Crystal, Space group, Case, Method, Remark, a_iso(²⁷Al) [MHz], ²⁷Al anisotropic hyperfine constant b (A∥ = a + 2b) [MHz]
wurtzite aluminium nitride, -, "nearest-neighbor Li_Al–Si_Al pair, charge 0, spin 1/2, about C1 symmetry, nucleus: Al with 4 N at 1.87 to 1.91 Å, 1.89 Å from the atom with the most spin, the lower in isotropic coupling's size of 2 such", DFT-HSE06, the isotropic part lacks core polarization, -26.6, 0.95
α-Al2O3, R-3c, "Mo on Al's site, charge 0, spin 3/2, about C3 symmetry, nucleus: Al with 6 O at 1.85 to 2.00 Å, 3.53 Å from the atom with the most spin, mean of 3 alike", r2SCAN on HSE06 geometries, the isotropic part lacks core polarization, 5.76, 0.72